First-principles data

a-Ga-Zn-O (cation ratio Ga:Zn = 2:1), Zn atom (bonded to 4 O; 3.07 Å from the defect) at interstitial H (charge -1; as a hydroxyl; nearest metals Ga at 2.4 Å, Zn at 2.5 Å, Zn at 3.1 Å, Ga at 3.1 Å and Zn at 3.2 Å) | r²SCAN (remark: such values missed their lab check; a learned potential made the glass; it may ionize in a larger cell; metals trap two of the electrons; the sign means little, as η is near 1) | QCC C_Q for Zn-67 23.6 MHz | quadrupolar asymmetry 0.90
amorphous In-Zn oxide (In:Zn = 1:2), Zn atom (neighbours O at 1.94, 1.99 and 2.01 Å; H at 1.68 Å; nearest metal Zn at 2.94 Å; 1.68 Å from the defect) at an O vacancy holding two H (charge +2; as one H on metal and a hydroxyl; the missing O was bonded to 2 In and 2 Zn; nearest metals Zn at 1.9 Å, In at 2.4 Å, Zn at 2.7 Å, In at 2.7 Å and Zn at 3.1 Å) | HSE06 on r2SCAN geometries (remark: such values missed their lab check; a learned potential made the glass) | QCC C_Q for Zn-67 -15.9 MHz | quadrupolar asymmetry 0.66
a-In-Zn-O (cation ratio In:Zn = 1:5), Zn atom (with a share of the trapped electrons; neighbours O at 1.97, 2.03 and 2.10 Å; nearest metal Zn at 2.56 Å; 1.56 Å from the defect) at an O vacancy (charge 0; the missing O was bonded to 4 Zn; nearest metals Zn at 1.6 Å, Zn at 1.7 Å, Zn at 1.8 Å, Zn at 2.5 Å and In at 3.0 Å) | r²SCAN (remark: such values missed their lab check; a learned potential made the glass; it may ionize in a larger cell) | QCC C_Q for Zn-67 14.0 MHz | quadrupolar asymmetry 0.64
a-In–Ga–Zn–O with cation ratio In:Ga:Zn = 2:3:1, Zn atom (bonded to 4 O; 2.70 Å from the defect) at an O vacancy (charge +2; the missing O was bonded to 2 Ga and 1 Zn; nearest metals Ga at 2.0 Å, Zn at 2.1 Å, Zn at 2.7 Å, Ga at 3.2 Å and Ga at 3.2 Å) | r²SCAN (remark: such values missed their lab check; a learned potential made the glass; includes a lasting rearrangement of the glass) | QCC C_Q for Zn-67 29.1 MHz | quadrupolar asymmetry 0.16
a-Ga-Zn-O (cation ratio Ga:Zn = 1:5), Zn atom (bonded to 4 O; 3.40 Å from the defect) at an O vacancy (charge +2; the missing O was bonded to 4 Zn; nearest metals Zn at 2.1 Å, Zn at 2.4 Å, Zn at 2.5 Å, Zn at 2.5 Å and Zn at 3.0 Å) | LAK on r2SCAN geometries (remark: such values missed their lab check; a learned potential made the glass) | QCC C_Q for Zn-67 -17.1 MHz
amorphous Ga-Zn oxide (Ga:Zn = 1:1), Zn atom (bonded to 4 O; 3.91 Å from the defect) at interstitial H (charge +1; as a hydroxyl; nearest metals Ga at 2.4 Å, Zn at 2.6 Å, Ga at 3.2 Å, Zn at 3.4 Å and Zn at 3.6 Å) | r²SCAN (remark: such values missed their lab check; a learned potential made the glass; includes a lasting rearrangement of the glass) | QCC C_Q for Zn-67 -20.3 MHz | quadrupolar asymmetry 0.45
amorphous In-Ga-Zn oxide (In:Ga:Zn = 5:1:6), Zn atom (bonded to 4 O at 1.93 to 2.02 Å), defect-free, quenched sample 7 | r2SCAN with semicore states (remark: such values missed their lab check; a learned potential made the glass) | QCC C_Q for Zn-67 26.7 MHz
a-In-Zn-O (cation ratio In:Zn = 1:3), Zn atom (bonded to 4 O; 3.71 Å from the defect) at an O vacancy holding one H (charge +1; as H on metal; the missing O was bonded to 4 Zn; nearest metals Zn at 1.9 Å, Zn at 2.0 Å, Zn at 2.0 Å, Zn at 3.0 Å and Zn at 3.5 Å) | r²SCAN (remark: such values missed their lab check; a learned potential made the glass) | QCC C_Q for Zn-67 22.2 MHz | quadrupolar asymmetry 0.75
amorphous In-Ga-Zn oxide (In:Ga:Zn = 2:1:2), Zn atom (bonded to 4 O; 3.76 Å from the defect) at interstitial H (charge +1; as a hydroxyl; nearest metals Zn at 2.5 Å, Ga at 2.5 Å, Zn at 2.5 Å, In at 2.7 Å and In at 2.7 Å) | LAK on r2SCAN geometries (remark: such values missed their lab check; a learned potential made the glass; includes a lasting rearrangement of the glass) | QCC C_Q for Zn-67 12.8 MHz
a-In–Ga–Zn–O with cation ratio In:Ga:Zn = 5:1:3, Zn atom (bonded to 4 O; 3.25 Å from the defect) at interstitial H (charge +1; as a hydroxyl; nearest metals Zn at 2.6 Å, In at 2.6 Å, In at 2.7 Å, In at 2.7 Å and In at 2.8 Å) | r²SCAN (remark: such values missed their lab check; a learned potential made the glass) | QCC C_Q for Zn-67 -17.8 MHz | quadrupolar asymmetry 0.35
amorphous In-Zn oxide (In:Zn = 5:1), Zn atom (bonded to 4 O; 3.38 Å from the defect) at interstitial H (charge -1; as H on metal; nearest metals In at 1.7 Å, In at 1.8 Å, In at 2.7 Å, Zn at 3.4 Å and Zn at 3.6 Å) | HSE06 on r2SCAN geometries (remark: such values missed their lab check; a learned potential made the glass; usually not the lowest form at this charge) | QCC C_Q for Zn-67 18.2 MHz
a-In–Ga–Zn–O with cation ratio In:Ga:Zn = 2:1:3, Zn atom (bonded to 4 O and 1 H; to 5 O without the defect; 1.99 Å from the defect) at an O vacancy holding two H (charge 0; as two H on metals; the missing O was bonded to 3 In and 1 Zn; nearest metals In at 2.0 Å, Zn at 2.3 Å, In at 2.5 Å, In at 2.5 Å and Zn at 2.6 Å) | HSE06 on r2SCAN geometries (remark: such values missed their lab check; a learned potential made the glass) | QCC C_Q for Zn-67 -16.1 MHz
low-density a-InGaZnO4 model with ρ = 5.24 g·cm⁻³, Zn atom (bonded to 3 O; 2.48 Å from the defect) at interstitial H (charge +1; as a hydroxyl; nearest metals Zn at 2.5 Å, Zn at 2.6 Å, Ga at 3.3 Å, Zn at 3.4 Å and In at 3.4 Å) | LAK on r2SCAN geometries (remark: such values missed their lab check; a learned potential made the glass; includes a lasting rearrangement of the glass) | QCC C_Q for Zn-67 55.9 MHz
a-Ga-Zn-O (cation ratio Ga:Zn = 1:2), Zn atom (bonded to 4 O; 3.28 Å from the defect) at an O vacancy holding two H (charge +2; as one H on metal and a hydroxyl; the missing O was bonded to 1 Ga and 3 Zn; nearest metals Ga at 1.7 Å, Zn at 2.3 Å, Zn at 2.8 Å, Zn at 3.0 Å and Zn at 3.4 Å) | LAK on r2SCAN geometries (remark: such values missed their lab check; a learned potential made the glass) | QCC C_Q for Zn-67 21.0 MHz
a-In-Zn-O (cation ratio In:Zn = 1:1), Zn atom (bonded to 4 O at 1.92 to 2.06 Å), pristine, quenched model 7 | r2SCAN with semicore states (remark: such values missed their lab check; a learned potential made the glass) | QCC C_Q for Zn-67 21.8 MHz
amorphous In-Ga-Zn oxide (In:Ga:Zn = 1:3:6), Zn atom (bonded to 4 O; 2.05 Å from the defect) at an O vacancy (charge +2; the missing O was bonded to 1 Ga and 3 Zn; nearest metals Zn at 2.0 Å, Zn at 2.0 Å, Ga at 2.2 Å, Zn at 2.8 Å and Ga at 3.0 Å) | r²SCAN (remark: such values missed their lab check; a learned potential made the glass; includes a lasting rearrangement of the glass; the sign means little, as η is near 1) | QCC C_Q for Zn-67 -17.6 MHz | quadrupolar asymmetry 0.93